According to r2SCAN+rVV10, AuCoP (P4/nmm, No. 129) has a formation energy of -0.1 eV atom⁻¹.

At the DFT-PBEsol level, In5Ga2P3Sb4 (R3m, No. 160) shows a formation energy of 0.0 eV atom⁻¹.

According to DFT (LDA), KLaSrF6 (P3, No. 143) (remark: doubtful: it includes the strain energy of another functional's geometry) has a formation energy of -4.0 eV atom⁻¹.

According to DFT (r2SCAN), Ca2MgRu2 (Immm) has a formation energy of 0.0 eV atom⁻¹.

According to PET-OMat-S (machine-learned potential), AuPd2Sn (P4/mmm, No. 123) has a formation energy of -0.4 eV atom⁻¹.

At the hybrid DFT (HSE06) level, Al5Sb3O3 (Pmm2, No. 25) shows a formation energy of -1.2 eV atom⁻¹.

At the MACE-MPA-0 (machine-learned potential) level, Al4AsP3 (Pmm2) shows a formation energy of -0.6 eV atom⁻¹.

At the DFT-PBEsol level, PtAg3 (P4/mmm) shows a formation energy of 0.0 eV atom⁻¹.